DFT results

CsInI2 [C2/c]
functional: DFT (r2SCAN)
mean distance from the I site to its 5 nearest neighbours: 3.653 Å